Simulation summary

Task: estimate the r2SCAN ΔSCF on r2SCAN+rVV10 geometries result for a surface Ti atom (bonded to 4 O and Cl, and to F of the adsorbate; 2.6 Å below the adsorbate-free surface's top heavy atom) beside reacted F2 (split into 2 × F (on Ti)) on chlorinated rutile TiO2(110), with 2.6 terminal Cl and 2.6 bridging Cl per nm² (coverage 0.87 per nm²) (remark: its lab check passed, but had no case like this; the substrate's Ti line converged slowly; other products may be lower; less sure for a transition metal in a compound).
Answer: initial-state component of the Ti 2p3/2 binding energy shift with respect to the substrate line -0.10 eV

Task: estimate the HSE06 on r2SCAN geometries result for a Zn atom (bonded to 4 O; 3.26 Å from the defect) at an O vacancy with one H 4.1 Å away (charge -1; as H on metal; the missing O was bonded to 2 In and 2 Zn; the metals nearest to the vacant site are Zn at 1.6 Å, In at 1.8 Å, In at 2.5 Å, In at 3.1 Å and Zn at 3.3 Å) in a-In-Zn-O (cation ratio In:Zn = 1:1) (remark: such values missed their lab check; a learned potential made the glass; metals trap two of the electrons, and in HSE06 such forms are almost never as stable as charge +1).
Answer: C_Q(⁶⁷Zn) 19.8 MHz

Task: estimate the DFT-r2SCAN result for an O atom (neighbours In at 2.03 Å (which has 4 O), In at 2.05 Å (4 O), In at 2.17 Å (6 O); 2.59 Å from the defect) at an O vacancy (charge +2; the missing O was bonded to 4 In; nearest metals In at 2.4 Å, In at 2.5 Å, In at 2.5 Å, In at 2.7 Å and Zn at 3.5 Å) in a-In-Zn-O (cation ratio In:Zn = 2:1) (remark: such values missed their lab check; a learned potential made the glass).
Answer: NQCC C_Q for ¹⁷O 3.74 MHz and quadrupolar asymmetry 0.13

Q: What does PBEsol on r2SCAN geometries give for solute Re atoms in RhSi (Pnma) (element-rich limits at μi = μi(pure element) or where a vacancy formation energy reaches zero, other compounds neglected) (remark: not checked against measurements)?
A: The equilibrium Ea for interstitial diffusion from the ground-state site, Rh-rich is 3.95 eV and the equilibrium Ea for interstitial diffusion from the ground-state site, Si-rich is 5.72 eV.

Q: What does RPBE-D3//r2SCAN+rVV10 give for pyridine adsorbed on bare tetragonal SrTiO3(001), TiO2-ended (0.83 intact molecules per nm²) (remark: the real surface's reconstruction is left out)?
A: The Ead (negative values indicate attraction to the surface) is -1.22 eV.

Q: What does DD-r2SCAN give for the Ti_In-V_In complex in bixbyite In2O3 (Ia-3) (at In sites with 6 O neighbors (average 2.18 Å) and 6 O neighbors (average 2.19 Å), spin moment 2 μB in the +2 charge state and 1 μB in the +1 charge state) (remark: the same atoms are lower as another defect)?
A: The (+/2+) thermodynamic transition level above the valence band edge is 1.11 eV and the (+/2+) thermodynamic transition level below the conduction band edge is 2.41 eV.

Q: What does r2SCAN+rVV10 give for polar orthorhombic (Pca21) ZrO2 with Sr on 6.25% of the cation sites and compensating vacancies on 3.12% of the O sites ((111) film at -2% biaxial strain, one quasi-random Zr30Sr2O62 cell, uniform polarization reversal through the tetragonal structure) (remark: not checked against measurements; the tetragonal structure is distorted; the reversed state isn't stable)?
A: The barrier for reaching the tetragonal structure is 18.4 meV per formula unit.

Task: estimate the PBEsol on r2SCAN geometries result for vacancy-assisted Ni migration in VN (P-6m2) (replacing nitrogen, with a nitrogen-site vacancy as its partner) (remark: not checked against measurements; a lower path may be missing; activation energies built on it missed their lab check).
Answer: Em in the (001) plane 3.00 eV and maximum saddle-point energy of the dopant-moving jumps, with the lowest dopant–vacancy pair as zero 3.00 eV

Task: estimate the HSE06 on r2SCAN geometries result for an O atom (bonded to 2 In and 2 Zn; 2.84 Å from the defect) at an O vacancy holding one H (charge +1; as H on metal; the missing O was bonded to 2 In and 2 Zn; nearest metals Zn at 1.7 Å, Zn at 1.8 Å, In at 2.5 Å, In at 2.7 Å and Zn at 3.6 Å) in amorphous phase of In-Ga-Zn-O with 3:1:1 cation stoichiometry (remark: such values missed their lab check; a learned potential made the glass).
Answer: NQCC C_Q for ¹⁷O 3.22 MHz

Q: What does HISS give for a V_N–O pair near the Al2O3/Al0.25Ga0.75N(0001) heterointerface (Ga-face Al0.25Ga0.75N(0001)/Al2O3, interface no. 1, 1.5 Å on the Al0.25Ga0.75N side) (remark: one site in one model; one charge is only metastable; the same calculation in HSE06 missed its lab check)?
A: The (+1/0) charge transition level above the VBM of Al0.25Ga0.75N is 4.73 eV.

Task: estimate the r2SCAN+rVV10 result for ZrO2 in the polar orthorhombic Pca2_1 phase (epitaxially strained to the (011) plane of the polar phase at 0% biaxial strain, in its own lowest-energy orientation).
Answer: effective coordination number around Zr 6.8, average length of bonds to Zr 2.147 Å, effective coordination number around O 3.4 and average length of bonds to O 2.145 Å

Q: What does DFT-r2SCAN give for Fe migration by the vacancy mechanism in RuSi (Pm-3m) (on Ru's site, paired with a vacancy of Ru)?
A: The Bader charge on Fe at the saddle point is -0.32 e, the Fe magnetic moment at the saddle point is 0.75 μ_B, the relaxation volume at the saddle point is -1.6 Å^3, the shortest Fe-Si interatomic distance at the saddle point is 2.40 Å and the shortest Fe-Ru interatomic distance at the saddle point is 2.82 Å.

Q: What does r2SCAN+rVV10 give for an Al atom (in CH3AlCl; bonded to C and Cl, and to 2 Cl of the surface) of reacted AlMe2Cl (split into CH3AlCl2 (with Cl from the slab, on Cl) and CH3 (on Si)) on α-cristobalite SiO2(101) with 4.9 Cl per nm² (coverage 0.61 per nm²) (remark: other products may be lower)?
A: The aluminum–carbon bond length is 1.93 Å, the aluminum–chlorine bond length is 2.10 Å, the d_min(Al_ads–Cl_surf) is 2.12 Å, the longest adsorbate–surface Al–Cl bond is 2.56 Å and the Δz above the uppermost heavy atom of the adsorbate-free surface is 1.6 Å.

Task: estimate the G0W0@ωB97X-D3(BJ)//ωB97X-D3(BJ) result for gaseous BEtCl (name: chloro(ethyl)boron) (remark: not checked against measurements).
Answer: EB of occupied level 1 (numbered from the HOMO, degenerate levels grouped) 8.2 eV, EB of occupied level 2 (numbered from the HOMO, degenerate levels grouped) 12.0 eV, EB of occupied level 3 (numbered from the HOMO, degenerate levels grouped) 12.3 eV, EB of occupied level 4 (numbered from the HOMO, degenerate levels grouped) 12.7 eV, EB of occupied level 5 (numbered from the HOMO, degenerate levels grouped) 12.7 eV and EB of occupied level 6 (numbered from the HOMO, degenerate levels grouped) 12.9 eV

Task: estimate the PBEsol on HSE06 geometries result for the C_B-H_i complex in hexagonal BN (at the measured lattice, charge +1, spin 1/2, about C3v symmetry, nucleus: N with 3 B at 1.43 to 1.46 Å, 3.23 Å from the atom with the most spin, mean of 3 alike) (remark: this charge is never the stable one).
Answer: ¹⁴N isotropic hyperfine coupling constant 0.67 MHz, ¹⁴N anisotropic hyperfine constant b (A∥ = a + 2b) 1.73 MHz, quadrupolar coupling constant CQ for nitrogen-14 -0.21 MHz and net spin within the atom's Voronoi cell 0.034 electrons

Task: estimate the r2SCAN+rVV10//rev-vdW-DF2 result for SiH2CH3 on the Si-terminated (111) surface of NiSi2 precovered with 15.6 Ni/nm² (surface cell area 1.15 nm²) (remark: the same calculation in rev-vdW-DF2 missed its lab check on clean surfaces).
Answer: formation energy referenced to gas-phase CH4, SiH4 and H2 -1.91 eV and change in adsorption energy relative to the clean surface (positive = weaker binding) -1.33 eV

Task: estimate the RPBE on r2SCAN geometries result for solute V atoms in MoP (P-6m2) (element-rich limits at μi = μi(pure element) or where a vacancy formation energy reaches zero, other compounds neglected) (remark: the same calculation in r2SCAN missed its lab check).
Answer: Mo-rich equilibrium activation enthalpy of diffusion via V_Mo, with its most stable site as the zero of energy 5.88 eV and P-rich equilibrium activation enthalpy of diffusion via V_Mo, with its most stable site as the zero of energy 4.63 eV

Q: What does r2SCAN+rVV10//rev-vdW-DF2 give for the reaction Hf(CH3O)(CH3)* → Hf(CH3O)* + CH3* on Hf/N-terminated HfN(100) (remark: the same calculation in rev-vdW-DF2 missed its lab check)?
A: The activation barrier relative to the adsorbed reactant is 1.55 eV.

Q: What does DFT-r2SCAN give for a Zn atom (bonded to 4 O; 2.37 Å from the defect) at interstitial H (charge -1; as a hydroxyl; nearest metals Zn at 2.3 Å, Zn at 2.4 Å, Zn at 2.5 Å, Zn at 2.6 Å and In at 2.8 Å) in amorphous phase of In-Ga-Zn-O with 2:1:3 cation stoichiometry (remark: not checked against measurements; a learned potential made the glass; metals trap two of the electrons, and in HSE06 such forms are almost never as stable as charge +1; includes a lasting rearrangement of the glass; without the cell's charged background, about 0.2 eV higher per unit of positive charge; with the core hole its sign may differ)?
A: The initial-state chemical shift of the Zn 1s binding energy from its mean in the defect-free film is -0.11 eV and the initial-state contribution to the Zn 1s binding energy shift, referenced to the same atom with no defect present is 0.01 eV.

Q: What does HSE06 (partly with r2SCAN force constants) + T-matrix and Boltzmann transport give for the point defect Mn_Ga in corundum-type Ga2O3 (charge state +1, 3 unpaired electrons, free-carrier scattering neglected, defect concentration 1 × 10²⁰ cm⁻³, directionally averaged) (remark: the same calculation in r2SCAN missed its lab check on dopants that give free carriers; the defect's scattering is probably a little low; leaves out scattering by the defect's spin or reorientation)?
A: The κ_lat at 300 K with boundary scattering (L = 20 nm) is 5.50 W m-1 K-1, the κ_lat at 300 K with boundary scattering (L = 100 nm) is 8.32 W m-1 K-1 and the κ_lat at 300 K with boundary scattering (L = 1000 nm) is 12.0 W m-1 K-1.

Q: What does DFT-r2SCAN give for an In atom (neighbours O at 2.08, 2.13, 2.15, 2.18 and 2.21 Å; H at 1.89 Å; nearest metal Zn at 3.13 Å; 1.89 Å from the defect) at an O vacancy with one H 4.1 Å away (charge +1; as H on metal; the missing O was bonded to 4 In; the metals nearest to the vacant site are In at 2.2 Å, In at 2.3 Å, In at 2.5 Å, In at 2.7 Å and Zn at 2.9 Å) in a-In-Zn-O (cation ratio In:Zn = 5:1) (remark: such values missed their lab check, which had only other elements; a learned potential made the glass)?
A: The C_Q(¹¹⁵In) is 145 MHz and the quadrupolar asymmetry is 0.63.

Q: What does rev-vdW-DF2 give for an ordered monolayer of the thiol C4H10S (R-SH → RS* + H*, R = butyl, H* on a surface anion) on uncoated RuO2(110) substrate (surface density 2.55 molecules per nm², 1 in each cell) (remark: this kind of calculation missed its lab check; r2SCAN+rVV10's magnetism here may be an artefact; such tilts were far too large; without spin, though the layer may be magnetic)?
A: The cant angle of the chains from the surface normal is 69 deg.

Q: What does optB88-vdW//rev-vdW-DF2 give for PH3(ads) on Mo5Si3(110) with Si termination (remark: the same calculation in rev-vdW-DF2 missed its lab check)?
A: The adsorption energy, with more negative values meaning stronger binding is -1.31 eV.

Q: What does PBEsol ΔSCF on r2SCAN+rVV10 geometries give for a C atom (bonded to 3 H and C) of intact adsorbed EtSH on bare zinc-blende ZnS(110) (surface coverage 0.82 nm⁻²) (remark: its lab check passed, but had no case like this)?
A: The C 1s BE (vs. E_vac of the adsorbate-free surface, one-point calibration to experiment) is 290.54 eV.

Task: estimate the r2SCAN+rVV10 result for the band of the C-H stretch of CH2 bonded to C and two Ru (the lower in wavenumber of 2 such; one mode per cell) at the reacting site after the step ZnEt2 → ZnEt* + Et* on O/Ru(0001) at θ = 1/4 ML, hcp hollow sites, (2×2) (cell area 1.0 nm²) (remark: the product may have lower forms).
Answer: mean bond distance of the stretching bonds 1.119 Å and Cartesian spring constant between the bonded atoms along the internuclear axis 23.5 eV/Å²

Q: What does rev-vdW-DF2 + harmonic transition-state theory give for diffusion of subsurface N toward the Sc-terminated ScSi(010) surface (axes c < a < b, the most weakly bound atom of an adsorbed layer of 10.3 N atoms/nm² (6 per cell), with the others left on the surface, from its most stable site up to 2.15 Å deep to that on the surface) (remark: not checked against measurements)?
A: The log₁₀ k (T = 200 °C, k in s⁻¹) is -1.4, the log₁₀ k (T = 300 °C, k in s⁻¹) is 1.1 and the log₁₀ k (T = 400 °C, k in s⁻¹) is 2.9.

Q: What does HISS give for In_Hf point defect close to the interface of amorphous HfO2 on amorphous InGaZnO4 (site in the amorphous HfO2 film, 1.5 Å off interface 1, CN = 6 (O)) (remark: one site in one model; a metastable level in HSE06; includes a wider rearrangement of the stack; involves a charge at which the stack's own anions bond to each other; not converged with the cell's size; the same calculation in HSE06 missed its lab check)?
A: The thermodynamic charge-state transition energy (+1/0) measured from the valence band top of amorphous InGaZnO4 is 3.00 eV.

Q: What does r2SCAN molecular dynamics give for one impact of a neutral 25 eV Ar atom on Cl-terminated Si(100)-(2×1) with 3.4 Cl per nm² replaced by F (straight down the normal, aimed 1.55 Å off the F atom sitting 1.5 Å above the top and 1.89 Å off the Si atom at the top, slab at 0 K, depth measured downward from the host's highest atom, negative above) (remark: one trajectory, not a mean)?
A: The slab kinetic energy at 38.6 fs is 3.91 eV, the slab kinetic energy at 45.5 fs is 3.60 eV, the slab kinetic energy at 65 fs is 5.90 eV, the slab kinetic energy at 84.9 fs is 9.64 eV, the slab kinetic energy at 251.6 fs is 7.54 eV and the slab kinetic energy at 374.5 fs is 9.69 eV.

Task: estimate the LAK on r2SCAN geometries result for an O atom (bonded to 4 Zn at 1.90 to 1.98 Å) in a-Ga-Zn-O (cation ratio Ga:Zn = 1:5) (defect-free, melt-quenched sample 4) (remark: such values missed their lab check; a learned potential made the glass).
Answer: NQCC C_Q for ¹⁷O -1.71 MHz

Q: What does DFT-r2SCAN give for Pd at the Σ5 (001) twist grain boundary in fcc Rh (substituting on the most compressed Rh site, one solute atom per 0.72 nm²) (remark: this method missed its lab check)?
A: The segregation energy from substitutional solution in bulk rhodium (negative when the solute is bound) is -0.02 eV.

Q: What does DD-PBE0 on HSE06 geometries give for the Al_La-F_O complex in A-type La2O3 (charge 0, spin 1/2, on the O site with 6 La at a mean 2.73 Å, about C1 symmetry, nucleus: F with 5 La at 2.56 to 2.91 Å and 1 O at 2.94 Å, part of the defect, 2.72 Å from the atom with the most spin) (remark: the cell is far too small for this state)?
A: The isotropic ¹⁹F hyperfine coupling constant is 5.65 MHz, the ¹⁹F dipolar hyperfine coupling T (A∥ = A_iso + 2T) is 0.40 MHz and the net spin within the atom's Voronoi cell is 0.002 electrons.

Q: What does HSE06+D3(BJ) give for an O vacancy with added N near the interface of amorphous Al2O3 on SnO(001) (2.7 Å into the SnO from interface 1) (remark: one site in one model)?
A: The net spin moment, q = -1 is 0.00 μ_B, the d_min of the N atom (bond to Sn, q = -1) is 2.140 Å and the IAO charge of the N atom, charge state -1 is -0.99 e.